| crystal | space group | functional | result |
|---|---|---|---|
| cesium gold oxide Cs₇Au₅O₂ | Immm, orthorhombic | HSE06 | calculated E_g (direct) 1.91 eV |
| sodium indium chloride NaIn₂Cl₃ | I4/mmm, tetragonal | HSE06 | calculated E_g (direct) 2.82 eV |
| potassium platinum fluoride K₂PtF₆ | P-3m1, trigonal | HSE06 | calculated E_g (direct) 4.87 eV |
| scandium aluminum phosphide ScAl₂P₃ | Cmc2₁, orthorhombic | r²SCANh | calculated E_g (direct) 2.37 eV; D_calc 2.40 g/cm³; decomposition energy ΔE_d (compound minus competing phases) 213 meV/atom |